TeAsCl (P3m1) by PBEsol+D3 → VRH shear modulus G 25.22 GPa, Young's modulus (Voigt–Reuss–Hill average) 63.60 GPa, elastic stiffness coefficient c11 95.87 GPa, elastic stiffness coefficient c12 25.60 GPa, elastic stiffness coefficient c13 29.21 GPa
antiperovskite Sr₃SnO, -2% biaxial strain in the (001) plane by DFT-r2SCAN → spectral reflectance at 589 nm 33.31 %, n at 589 nm 3.188, extinction coefficient k at 589 nm 1.257, n at 193 nm 1.076, extinction coefficient k at 193 nm 1.398
CdHfN₂ (I4₁/amd, tetragonal) by DFT-r2SCAN → directionally averaged hole effective mass (harmonic mean) 0.592 m_e, median energy of optical excitations 5.419 eV
NaSrSnNbO6 (F-43m) by DD-PBE0 → computed energy band gap 5.59 eV
Ca₃CdS₄ (Pmmm, orthorhombic) by DFT-HSE06 → conduction-band effective mass 0.27 m_e
C16H16N2S4 (P-1), at 4 GPa by optB88-vdW → conduction-band effective mass 1.80 m_e
L21 MnPd₂Sn by DFT-r2SCAN → compression modulus 142 GPa
Pb2ZrSnO6 (Pm) by DFT-PBEsol → mean atomic volume 14.1 Å^3/atom
NbMn₈Co₃ (P3m1, trigonal) by DFT-r2SCAN (remark: doubtful) → total magnetic moment per atom 1.69 Bohr magnetons per atom
Ga₃Al₂P₄Sb (R3m, rhombohedral), -0.75% biaxial strain in the (11-20) plane by SevenNet-0 (machine-learned potential) → mean atomic volume 22.0 Å^3/atom
LaAlF₆ (Fm3̄m, cubic), -1% uniaxial strain along [110] by DFT-HSE06 → ρ_calc 3.283 g/cc, average nearest-neighbor distance 1.873 angstrom, minimum distance from F to its nearest neighbors 1.808 angstrom, distance from fluorine to the furthest atom in its first coordination sphere 1.810 angstrom, average strain perpendicular to the loading direction 0.401 %
HfZrS₂Te₂, 2D form, +1.5% uniaxial strain in its plane, at right angles to a shortest lattice vector by DFT-PBEsol → minimum optical phonon frequency ω_min at the Γ point (imaginary modes negative) 54.80 1/cm